DFT results

At the r2SCAN with HSE06 band edges level, Sn at the Al position (SnAl) in ordered Ga₀.₂₅Al₀.₇₅P (P4̄3m) (alloy with ordered site occupancies) (remark: this method missed its lab check) shows a highest stable charge q of 1 e and a lowest stable charge state of 0.00 e.
At the DD-RSH-CAM level, interstitial Ta in Ga7AlAs8 (F-43m) (an ordered alloy) (remark: a lower state may be missing; this method missed its lab check) shows a highest stable charge q of 2 e and a lowest stable charge state of 0.00 e.